| Formula | Space group | Method | Remark | Alloy formation enthalpy from the P-3m1 parent compounds YAgSe2 and YAgTe2 [meV/atom] |
|---|---|---|---|---|
| trigonal Y4Ag4TeSe7 | P3m1 | MACE-MPA-0 (machine-learned potential) | doubtful: the cell and its end members may not have kept one structure | 4.645 |